DFT results

| Compound | Space group | Case | Theory | Remark | Result |
|---|---|---|---|---|---|
| La2ScLuO6 | Pm | - | DFT-r2SCAN | doubtful | hole mass (harmonic mean over directions) 2.463 m_e |
| cubic Ca1 Hf1 O6 Sr1 Zr1 | F-43m, #216 | 12 GPa | GLLB-SC | doubtful | hole mass (harmonic mean over directions) 1.056 m_e |
| Ba4HfZrTi2O12 | I4/mmm | +0.5% biaxial strain in the (001) plane | DFT-PBEsol | - | hole mass (harmonic mean over directions) 1.206 m_e; energy relative to the unstrained cell 0.665 meV/atom; mean in-plane stress, positive in tension 1.780 GPa |
| orthorhombic Ge1 Si11 | Pmm2, #25 | - | DFT (LDA) | - | hole mass (harmonic mean over directions) 0.211 m_e |
| KAlZr2O6 | Amm2 | - | DFT-r2SCAN | doubtful | hole mass (harmonic mean over directions) 2.510 m_e |
| monoclinic Al1 Ga3 O6 | Cm, #8 | - | TASK | - | hole mass (harmonic mean over directions) 3.065 m_e |
| tetragonal Cd1 Mg6 O8 Zn1 | P4/mmm, #123 | - | DFT-PBEsol | doubtful | hole mass (harmonic mean over directions) 0.638 m_e |
| α-Sr3P2O8 | - | uniaxial strain ∥ [11-20]: +2% | DFT-PBEsol | - | hole mass (harmonic mean over directions) 2.063 m_e; energy relative to the unstrained cell 1.661 meV/atom; uniaxial stress, positive in tension 2.126 GPa |